DFT results

C6H16Br2GeP2 (C2/c, No. 15); r2SCAN+rVV10; occupied H 1s band center relative to the valence band maximum: -5.44 eV; n(Br 4p) per atom summed over filled states: 5.6; occupied Br 4p band center relative to the valence band maximum: -1.26 eV
BiSeCl (Pnma, No. 62); r2SCAN+rVV10; occupied Cl 3p band center relative to the valence band maximum: -2.17 eV
K2HfBr5Cl (I4mm); r2SCAN+rVV10; occupied Cl 3p band center relative to the valence band maximum: -2.19 eV
PbFeBr5 (C2/c, No. 15); r2SCAN+U+rVV10; occupied Br 4p band center relative to the valence band maximum: -2.15 eV
CsKThBr6 (P-31c, No. 163); r2SCAN+rVV10; occupied Th 5f band center relative to the valence band maximum: -0.56 eV; n(Br 4p) per atom summed over filled states: 5.5; occupied Br 4p band center relative to the valence band maximum: -0.82 eV
TlAgCd2Cl8 (P2/m, No. 10); r2SCAN+rVV10; occupied Cd 4d band center relative to the valence band maximum: -7.74 eV; n(Cl 3p) per atom summed over filled states: 5.5; occupied Cl 3p band center relative to the valence band maximum: -2.70 eV
Li2AgPbCl6 (C2/c, No. 15); r2SCAN+rVV10; occupied Cl 3p band center relative to the valence band maximum: -1.99 eV
Pb5ZnGa6S15 (Ama2, No. 40); r²SCAN; occupied Ga 4s band center relative to the valence band maximum: -7.54 eV; n(Ga 4p) per atom summed over filled states: 1.7; n(S 3p) per atom summed over filled states: 4.7; occupied S 3p band center relative to the valence band maximum: -2.10 eV